Relaxed structures from a DFT study of the gas-phase ligand exchange MgCp2 + AlH3 → MgHCp + AlH2Cp

They can include metastable forms and fragments. Learned potentials proposed many of the starting structures.

An intermediate (1 Al, 10 C, 13 H and 1 Mg atoms, singlet), relaxed in ωB97X-D3(BJ):
25
pbc="F F F"
Mg -0.413 -0.345 0.098
C 1.616 1.745 0.704
H 1.954 1.972 1.716
C 2.44 1.23 -0.356
H 3.533 1.329 -0.386
C 1.612 1.11 -1.525
H 1.947 0.767 -2.505
C 0.317 1.502 -1.183
H -0.535 1.564 -1.864
C 0.319 1.899 0.21
H -0.531 2.311 0.759
C -2.396 -0.41 1.319
H -2.537 0.163 2.237
C -2.714 0.027 0.005
H -3.133 0.997 -0.265
C -2.406 -1.03 -0.895
H -2.556 -1.017 -1.976
C -1.905 -2.123 -0.134
H -1.591 -3.089 -0.53
C -1.899 -1.74 1.233
H -1.579 -2.361 2.07
Al 2.667 -0.811 0.227
H 3.346 -1.583 -0.988
H 1.094 -1.284 0.364
H 3.35 -0.825 1.664
